compound, space group, theory, result
Hf₆PtC₄, Cmcm, DFT (r2SCAN), shear modulus μ 135 GPa; E-modulus 333 GPa
NaSrTa₂O₆, Cmmm, DFT (r2SCAN), atomic volume 12.6 Å³/atom